[DFT (PBE)] 1T-PtS₂, freestanding sheet, N = 2 layers: ionization potential = 5.6 eV